PtYCa$_{2}$Sr (No. 123), neutral vacancy on the Y sublattice, 30-site supercell
functional: vdW-DF2
electronic density of states near the Fermi level (within about 0.4 eV): 0.878 states/eV per atom

Zn$_{12}$CuAg$_{3}$ (No. 123)
functional: r²SCAN
electronic density of states near the Fermi level (within about 0.4 eV): 0.262 states/eV per atom

CrTi$_{2}$N$_{3}$ (No. 12), Ti-site Bi (site 2 of 3), 25% Bi-doped
functional: r²SCAN
electronic density of states near the Fermi level (within about 0.4 eV): 0.252 states/eV per atom
spin polarization P close to the Fermi level: 43.63 %
total magnetization of the cell: 5.721 Bohr magnetons
largest local spin magnetic moment μ$_{spin}$: 2.508 Bohr magnetons

Au$_{3}$Co$_{2}$Ti$_{3}$ (No. 189)
functional: PBEsol
electronic density of states near the Fermi level (within about 0.4 eV): 0.735 states/eV per atom